Calculated properties

| Compound | Symmetry | System | Method | Remark | Result | experiment |
|---|---|---|---|---|---|---|
| orthorhombic GeSi9 | No. 44 | - | PET-OMAD-S (machine-learned potential) | - | Hill shear modulus 49.35 GPa; Young's modulus (Voigt–Reuss–Hill average) 124.2 GPa; ν (Hill average) 0.258; hardness (Vickers, empirical estimate) 7.452 GPa; speed of sound (longitudinal, polycrystalline) 7.534 km/s; polycrystalline transverse sound velocity 4.302 km/s | - |
| rhombohedral AlGa3O6 | No. 146 | biaxial ε∥ = +1.6%, (10-10) plane | PET-OMAD-S (machine-learned potential) | - | E_strained − E_unstrained 5.648 meV/atom; ⟨σ∥⟩ (tension positive) 5.871 GPa | - |
| orthorhombic Be3ZnO4 | No. 38 | - | PBE | - | electron effective mass 0.46 m_e | - |
| marcasite-type FeSe2 | No. 58 | -1.2% [010] uniaxial strain | mBJ | doubtful | calculated energy band gap 1.13 eV | unstrained FeSe2 (orthorhombic, Pnnm): band gap = 1.0 eV |
| B2 CoAl | No. 221 | at 5 GPa | EAM (force field) | without LO-TO splitting | highest-frequency Γ mode without LO–TO splitting 314 1/cm | - |
| tetragonal HfTiO4 | No. 115 | - | mBJ | - | calculated energy band gap 3.34 eV | HfTiO4 (orthorhombic, Pbcn): optical gap = 3.42 eV (film, as deposited, indirect allowed transition, XPS Hf:Ti 0.48:0.52, optical absorption) |
| tetragonal BaPd2PAs | No. 123 | (001) in-plane biaxial strain of +3%, no out-of-plane cell relaxation | PBEsol | - | E_strained − E_unstrained 17.96 meV/atom; ⟨σ∥⟩ (tension positive) 4.703 GPa | - |
| 2H-CuGaO2 | - | - | PBEsol | - | theoretical density 6.297 g/cc; average nearest-neighbour interatomic distance 1.878 Å; unit-cell parameter a 2.971 Å; length of lattice vector c 11.41 Å; avg. NN distance at the Ga site (6 neighbors) 1.991 Å | CuGaO2 (R-3m): density = 6.034 g/cm³ (X-ray) |
| ZrTiS2Se2 | - | atomically thin sheet, uniaxial strain of +1% in the sheet plane, transverse to the shortest primitive vector | PBEsol | - | E_strained − E_unstrained 0.784 meV/atom; uniaxial stress (tension positive) 0.713 N/m | - |
| cubic Cs2TlNiF6 | No. 225 | at 5 GPa | RPBE | - | electronic DOS in a window of about ±0.2 eV centered on the Fermi energy 0.350 states/eV per atom; spin polarisation near the Fermi level -63.46 %; maximum site-projected spin moment 1.406 Bohr magnetons | - |
| AlGa3N4 | P3m1 | -1.5% uniaxial strain along [11-20] | AM05 | - | orientationally averaged effective hole mass (harmonic average) 0.505 m_e; E_strained − E_unstrained 2.327 meV/atom; σ_uniaxial (tensile > 0) -4.504 GPa | - |
| Sn2GeSi5 | Cmm2 | - | r2SCAN | - | atomic volume 23.7 Å³/atom | - |